{"formula": "Y2Ag2ZrSnS8", "sg": "C2/m", "xc": "SCAN0", "computed band gap [eV]": 1.7}
{"formula": "BaGa", "sg": "P-1, #2", "xc": "DFT-HSE06", "volume [Å³/atom]": 34}